Calculated properties

## orthorhombic zirconium disilicide (space group Cmcm), boron interstitial migration, at rest B takes a site of Si and pushes that atom out, in the fastest direction, along [100]
RPBE + harmonic transition-state theory on rescaled r2SCAN geometries and vibrations results
remark: not checked against measurements; one saddle of the network is mostly a move of host atoms, with an assumed prefactor; an unconverged hop may be higher; most of the impurity would be trapped at vacancies, so a measured diffusivity would be lower
log10 of the diffusivity in m²/s (100 °C): -19.5
log10 of the diffusivity in m²/s (400 °C): -13.5
log10 of the diffusivity in m²/s (800 °C): -10.4
activation energy of diffusion (Arrhenius slope at 400 °C): 1.09 eV
log10 of the diffusion prefactor D0 in m²/s (400 °C): -5.3